[HISS] CrPd3Cu3, (0001) film, about 11 Å thick (on the ordered crystal's own axes), with V for the outermost Cr (remark: doubtful: the cells may be in different spin or electronic states, so their differences needn't come from the stated change): work function = 4.6 eV